Computed values

| Formula | System | Functional | Remark | Log10 of the reaction probability per collision from the gas (300 °C) |
|---|---|---|---|---|
| reaction CuCl* → Cu* + Cl* on Al-terminated θ-CuAl2(001) precovered with 15.7 Al per nm² | periodic surface cell of 1.46 square nanometres | harmonic transition-state theory on r2SCAN+rVV10//rev-vdW-DF2 | the same calculation in rev-vdW-DF2 missed its lab check on clean surfaces' barriers; the surface itself rearranges | 0.0 |